DFT results

Calculations on SnGeTiO$_{6}$ (P312, trigonal) (in the SnGeSiO$_{6}$ lattice) with DFT-HSE06 yield a theoretical smallest direct gap of 4.985 eV. With AM05, we obtain for ZrSnS$_{2}$Se$_{2}$ (Imm2, orthorhombic) (remark: doubtful: it includes the strain energy of another functional's geometry) a formation energy of -0.83 eV per atom. With PET-OMat-S (machine-learned potential), we obtain for Ta$_{5}$Cu (Cmmm, orthorhombic) a shear modulus (Hill average) of 45.73 GPa, a Young's modulus (Hill average) of 126.5 GPa, a Poisson's ratio (Hill average) of 0.384, a longitudinal speed of sound in a polycrystal of 3.955 km/s, a transverse speed of sound in a polycrystal of 1.718 km/s and an elastic Debye temperature of 223.4 K. Calculations on ordered ZnS$_{0.6}$Se$_{0.4}$ (I$\bar{4}$m2, tetragonal) with r²SCAN+D3(BJ) yield a mean electronic relative permittivity of 5.821, a long-wavelength refractive index (mean over directions) of 2.413 and a birefringence (extraordinary less ordinary index) of -0.007. With DFT-PBEsol, we obtain for La$_{2}$SbSe (P4/mmm, tetragonal) a density of states within about 0.2 eV of the Fermi level of 0.441 states/eV per atom, a mean Fermi velocity of 5.958 10⁵ m/s, a shear modulus (Hill average) of 35.06 GPa, a Young's modulus (Hill average) of 89.27 GPa, an elastic constant C11 of 109.2 GPa and an elastic constant C12 of 70.01 GPa. With DFT-r2SCAN, we obtain for CsRbPdH2 (R3m) a volume of 30.9 Å³ per atom. Calculations on Ba$_{2}$Zn$_{2}$AsSbF$_{2}$ (P4mm, tetragonal) (uniaxially strained by -1.5% along [100], zero transverse strain) with DFT-r2SCAN (remark: doubtful: the gap is so narrow that the bands may be crossed or inverted) yield a theoretical smallest direct gap of 0.100 eV. With rVV10, we obtain for BiNO$_{2}$F$_{6}$ (Cmmm, orthorhombic) (under an applied pressure of 3 GPa) (remark: doubtful: it relaxed to a cell whose proportions differ from the given one's by over 8%) a volume of 12.8 Å³ per atom. With MS-B86bl, we obtain for TaRu$_{3}$Ga$_{2}$ (P4/mmm, tetragonal) (remark: doubtful) a density of states within about 0.2 eV of the Fermi level of 0.345 states/eV per atom. Calculations on V$_{2}$Al$_{3}$ (C2/m, monoclinic) (-1% [001] uniaxial strain) with DFT-PBEsol yield a density of states within about 0.2 eV of the Fermi level of 0.397 states/eV per atom, an energy relative to the unstrained cell of 0.813 meV/atom and a uniaxial stress, positive in tension of -1.739 GPa. Calculations on HfV$_{3}$O$_{8}$ (Immm, orthorhombic) with DFT-HSE06 (remark: doubtful) yield a theoretical band gap of 1.90 eV. Calculations on ZnSiP$_{2}$ (P$\bar{4}$m2, tetragonal) with DFT-PBEsol yield a volume of 18.7 Å³ per atom. With PET-OMat-S+D3(BJ) (machine-learned potential), we obtain for SrCd$_{5}$Se$_{6}$ (C2/m, monoclinic) an elastic Debye temperature of 243.2 K. With DFT-r2SCAN, we obtain for LaHfP$_{2}$ (R$\bar{3}$m, rhombohedral) (in the SrHfP$_{2}$ lattice) a mean distance to the nearest neighbour of 2.768 Å and a mean distance from the La site to its 6 nearest neighbours of 2.994 Å. Calculations on Ruddlesden-Popper Sr$_{3}$Fe$_{2}$O$_{6}$ (I4/mmm, tetragonal) with BEEF-vdW (remark: not the ground state) yield a net magnetic moment of 0.79 μB per atom. With DFT-r2SCAN, we obtain for Ta$_{3}$Sn$_{2}$PbSe$_{6}$ (P$\bar{6}$2m, hexagonal) a density of 8.413 g/cm³, a mean distance to the nearest neighbour of 2.694 Å, a lattice constant a of 5.976 Å, a lattice constant c of 9.326 Å, a mean distance from Sn to its 2 nearest neighbours of 2.999 Å and a mean distance from Pb to its 2 nearest neighbours of 3.020 Å.